free-standing (011)-oriented film of polar orthorhombic HfO2 (Pmn21, 5 cation layers thick), indexed on a 3.4 × 5.1 × 3.8 Å cell, with 1 × (OH⁻ added on the positive face and H⁺ added on the negative face) per 43 Å² cell, faces named by its polarization as cut / r²SCAN+rVV10 (remark: not checked against measurements; the film left that phase as it relaxed, and what it became depends on the search) / change from the bulk in the spacing between cation layers 1 and 2 (counted from the polarization's positive face) 1.9 % / change from the bulk in the spacing between cation layers 2 and 3 (counted from the polarization's positive face) -2.1 % / change from the bulk in the spacing between cation layers 3 and 4 (counted from the polarization's positive face) -2.0 % / change from the bulk in the spacing between cation layers 4 and 5 (counted from the polarization's positive face) -2.2 %